DFT results

Compound, Space group, System, Functional, Remark, Result
Sr₃B₆O₁₁F₂, "P2₁, monoclinic", "Hᵢ, under the most favorable growth conditions for the defect", r2SCAN with HSE06 band edges, -, defect formation energy at the valence band maximum (q = +1) -1.94 eV; defect formation energy at the valence band maximum (q = -1) 5.61 eV
Ag₃SbSe₄, "Pmn2₁, orthorhombic", "V_Se, Wyckoff site 4b, x = 0.25, y = 0.62, z = 0.5, growth conditions minimizing the defect formation energy", r2SCAN+rVV10 with HSE06 band edges, "further charges may be stable; From another starting structure this defect rearranged the whole cell, so a lower form exists, its energies are upper limits, and its levels may be wrong", defect formation energy at the valence band maximum (q = 0) 0.77 eV